Computed values

At the PBEsol level, ZrMn6GaPb5 [P-6m2] (remark: not the ground state) shows an average volume per atom of 17 Å³ per atom. According to WC, TiZnPb2 [P4/mmm] has a bulk elastic modulus of 72 GPa.